With RPBE, we obtain for Co₂NiRuSi₈ in P4/mmm, tetragonal a density of states within about 0.4 eV of the Fermi level of 0.394 states/eV per atom.
With PBEsol, we obtain for NbWTi₂O₈ in Immm, orthorhombic (remark: doubtful: the average over energy may be far from the value at the Fermi level itself, and can even change the other way) a density of states within about 0.4 eV of the Fermi level of 0.496 states/eV per atom.
With r2SCAN, we obtain for a manganese substitutional on iron (MnFe) (site 2 of 3) in Fe₅PtNi₄ in P4/mmm, tetragonal (20% Mn) a density of states within about 0.4 eV of the Fermi level of 0.658 states/eV per atom, a spin polarisation near the Fermi level of -55.91 %, a net spin moment of the cell of 18.95 μB and a largest spin moment on one atom of 3.611 μB.
With LDA, we obtain for a palladium substitutional on silver (PdAg) (6-fold site) in Sr₂Ag₅Zn₅ in P6mm, hexagonal (20% Pd) (remark: doubtful) a density of states within about 0.4 eV of the Fermi level of 0.476 states/eV per atom.
With PBEsol, we obtain for the neutral tantalum vacancy (VTa) (3-fold site) in ordered Ta₀.₅Nb₀.₅N in P-6, hexagonal (36-atom cell) a density of states within about 0.4 eV of the Fermi level of 0.217 states/eV per atom.
With LDA, we obtain for In substituting for Si (site 9 of 9) in CSi3 in Pm (1 in 18) a density of states within about 0.4 eV of the Fermi level of 0.114 states/eV per atom.
Calculations on platinum with r2SCAN (remark: doubtful) yield a density of states within about 0.4 eV of the Fermi level of 1.463 states/eV per atom.
With PBEsol, we obtain for orthorhombic palladium monogermanide a density of states within about 0.4 eV of the Fermi level of 0.300 states/eV per atom.
Calculations on ThSbTe in P4/nmm, tetragonal with AM05 yield a density of states within about 0.4 eV of the Fermi level of 0.517 states/eV per atom.
Calculations on trimanganese silicide in Fm-3m, cubic with PBEsol (remark: doubtful) yield a density of states within about 0.4 eV of the Fermi level of 0.857 states/eV per atom, a spin polarisation near the Fermi level of 69.65 % and a largest spin moment on one atom of 2.243 μB. Measurements on Mn3Si (Fm-3m) find an ordered moment of 0.19 μB (D0_3, for Mn, 4.2 K, B/D sites).
With rev-vdW-DF2, we obtain for an arsenic substitutional on antimony (AsSb) in ordered Zr₀.₅Ti₀.₅AlSb in F222, orthorhombic (25% As) a density of states within about 0.4 eV of the Fermi level of 0.471 states/eV per atom.
With PBE, we obtain for B₃InP₂As₂ in P1, triclinic (remark: doubtful: the average over energy may be far from the value at the Fermi level itself, and can even change the other way) a density of states within about 0.4 eV of the Fermi level of 0.121 states/eV per atom.
With TPSS, we obtain for a silver substitutional on vanadium (Ag_V) in CsCl-type MnV (1 in 16) a density of states within about 0.4 eV of the Fermi level of 0.607 states/eV per atom.
With PBEsol, we obtain for ZrTiCoSi2 in I-4m2 a density of states within about 0.4 eV of the Fermi level of 0.859 states/eV per atom, a spin polarisation near the Fermi level of 19.82 % and a largest spin moment on one atom of 0.605 μB.
With optB88-vdW, we obtain for SnPtSe₄ in P-3m1, trigonal a density of states within about 0.4 eV of the Fermi level of 0.206 states/eV per atom.
With PBE+D3(BJ), we obtain for NbWSe₃Te in Pm, monoclinic a density of states within about 0.4 eV of the Fermi level of 0.423 states/eV per atom.
Calculations on ordered Si₂.₅GeSn₀.₅C in R3m, rhombohedral with GFN1-xTB (tight binding) yield a density of states within about 0.4 eV of the Fermi level of 0.276 states/eV per atom.
Calculations on MoTe2 in P21/m with LDA yield a density of states within about 0.4 eV of the Fermi level of 0.376 states/eV per atom.
Calculations on a lead substitutional on aluminum (PbAl) (site 1 of 4) in Ti₃Al₅ in Pmmm, orthorhombic (1 in 20) with PBEsol yield a density of states within about 0.4 eV of the Fermi level of 0.590 states/eV per atom.
Calculations on ordered Hf₁.₅Zr₀.₅WN₃ in R3, rhombohedral with LDA yield a density of states within about 0.4 eV of the Fermi level of 0.394 states/eV per atom.
Calculations on the neutral selenium vacancy (VSe) (site 2 of 3) in TaMoSe₃Te in P3m1, trigonal (24-atom cell) with PBE (remark: doubtful: the average over energy may be far from the value at the Fermi level itself, and can even change the other way) yield a density of states within about 0.4 eV of the Fermi level of 0.498 states/eV per atom.
Calculations on a gallium substitutional on tin (GaSn) (next to 4 C) in ordered Sn₁.₅Ge₀.₅C in P6₃mc, hexagonal (16.7% Ga) with PBEsol yield a density of states within about 0.4 eV of the Fermi level of 0.167 states/eV per atom.
Calculations on the (11-20) surface of CoTe in P63/mmc (7.9 Å film) with PBE yield a density of states within about 0.4 eV of the Fermi level of 0.961 states/eV per atom.
Calculations on Li₃Ag in Fm-3m, cubic with WC yield a density of states within about 0.4 eV of the Fermi level of 0.366 states/eV per atom.